When Ba8Sr7Ca8EuMo8O48 [#1] is calculated with r²SCAN, the formation energy is -2.9 eV per atom.
When LaNiO3 [#62] is calculated with r²SCAN, the net magnetic moment is 0.2 μB per atom.
When BaAl2ZrO6 [#15] is calculated with r²SCAN, the density is 4.64 g/cm³, the energy above competing phases is 32 meV/atom and the cohesive energy is 6.62 eV/atom.
We ran r²SCAN on the CaLa3Hf2Ru2O12(112) surface [#1] and found that its surface energy is 1.3 J/m².
We ran r²SCAN+U on Sr5V3O13 [#176] and found that its bulk modulus is 74 GPa.
When Ti8Ru9Ir7Ga8H [#44] (spin polarization neglected) is calculated with r²SCAN, the density is 11.77 g/cm³, the cohesive energy is 5.94 eV/atom and the states at Fermi level is 0.047 per eV per atom.
When CaSi2O5 [#62] is calculated with HSE06, the computed band gap is 6.5 eV.
When Li3AlGeSe5 [Pna21] is calculated with r²SCAN, the density is 3.62 g/cm³, the energy above competing phases is 3 meV/atom and the cohesive energy is 3.53 eV/atom.